According to r2SCAN, a Ga atom (with a share of the trapped electrons; neighbours O at 1.91, 1.96 and 1.99 Å; nearest metal Zn at 2.46 Å; 1.59 Å from the defect) at an O vacancy (charge 0; the missing O was bonded to 2 Ga and 1 Zn; nearest metals Ga at 1.6 Å, Zn at 1.8 Å, Ga at 2.3 Å, Ga at 2.5 Å and Zn at 3.4 Å) in amorphous Ga-Zn oxide (Ga:Zn = 2:1) (remark: a learned potential made the glass) has a gain of s electrons in the atom's sphere (relative to the same atom without the defect) of 0.17. According to PBEsol on r2SCAN geometries, an additional magnesium atom in the amorphous Ru₇₀Ta₃₀ matrix (seeded in the largest open-volume sites and relaxed, site-averaged) (remark: not checked against measurements; a learned potential made the glass; other atoms move most in some hops; some hops don't start from their lowest state) has a solution energy at the easiest hop's saddle (against bulk Mg) of 2.54 eV. According to optB86b-vdW on r2SCAN geometries, Be migration by the interstitial mechanism in Pd2Si in P-62m (remark: not checked against measurements) has a migration barrier (in all three dimensions) of 1.67 eV and a solution energy at the highest saddle (against bulk Be) of 1.58 eV. At the r2SCAN level, an additional palladium atom in the amorphous Ta₄N matrix (seeded in the largest open-volume sites and relaxed, site-averaged) (remark: not checked against measurements; a learned potential made the glass) shows a solution energy (against bulk Pd) of -0.63 eV. At the r2SCAN+rVV10 level, a shorted Hf₀.₅Zr₀.₅O₂-based FeCAP (Pca21 phase, (111) orientation) with Ir(111) electrodes (6 cation planes thick, ordered alloy, fcc Ir strained to fit the film, abrupt single-domain model, polarization counted from cubic fluorite, with 1/2 O added and 1/2 H added for each outermost cation at its top interface, polarized away from the top interface, planes counted from the interface that the polarization points away from) (remark: not checked against measurements) shows a density of states at the Fermi level in cation plane 1 of 0.015 per eV per cation, a density of states at the Fermi level in cation plane 2 of 0.00072 per eV per cation, a density of states at the Fermi level in cation plane 3 of 5.1e-05 per eV per cation, a density of states at the Fermi level in cation plane 4 of 0.00015 per eV per cation, a density of states at the Fermi level in cation plane 5 of 0.0033 per eV per cation and a density of states at the Fermi level in cation plane 6 of 0.059 per eV per cation. According to RPBE//rev-vdW-DF2, the dissociation of adsorbed HCl into adsorbed Cl and H on the Si-terminated NbSi₂(101̄2) surface precovered with 13.7 F per nm² (1.53 nm² of surface per periodic cell) (remark: the surface itself rearranges; the layer rearranges into a higher form than its reference, and a lower one may exist; may include a further rebuilding of the surface; any barrier to entering the layer is left out) has an energy of the transition state relative to the gas-phase reactant of 0.70 eV. At the rev-vdW-DF2 level, SiHCl₃ adsorbed on silicon-terminated ZrSi₂(021) (lattice axes c < a < b) (remark: this method missed its lab check) shows an adsorption energy (negative if bound) of -0.39 eV and a formation energy (against HCl(g), SiH4(g) and H2(g)) of -2.80 eV. At the HSE06 level, interstitial platinum (Ptᵢ) in sapphire (aluminum(III) oxide) (charge +1, spin 1/2, about C1 symmetry, nucleus: O with 4 Al at 1.91 to 2.03 Å and 1 Pt at 2.31 Å, 2.31 Å from the atom with the most spin) shows a net p spin on the atom (in its PAW sphere) of 0.066 electrons.